Computed values

compound & system & theory & remark & result \\
\hline
COH adsorbed on Rh(111) precovered with 6.0 O per nm² & 1.01 nm² cell & optB88-vdW//rev-vdW-DF2 & the same calculation in rev-vdW-DF2 missed its lab check on clean surfaces & formation energy (against CH4(g), H2O(g) and H2(g)) 1.05 eV; change in adsorption energy from the clean surface (positive if weaker) 0.16 eV \\
fluorine-on-oxygen substitutional defect in amorphous indium-gallium-zinc oxide (In:Ga:Zn molar ratio of 5:1:3) & at an O site originally bonded to Zn at 1.99 Å, In at 2.05 Å, In at 2.09 Å, Fermi level at the conduction band minimum, against ½F2 and ½O2 & DD-PBE0 & a learned potential made the glass; not checked against measurements; one site in one model & formation energy (charge +1) -1.34 eV \\